DFT results

Within ωB97M-V/SMD//B3LYP-D4, the second transition state in the aqueous cleavage of the Si-F bond of Si(OH)3-F by water (2 further explicit waters, in pure water, associative path; at this point: 2 H transfers) is found to have a Si(central)–F(leaving) Wiberg index of 0.48, an IAO atomic charge at the Si centre of 1.92 e and a charge of the departing F atom in the intrinsic atomic orbital basis of -0.66 e.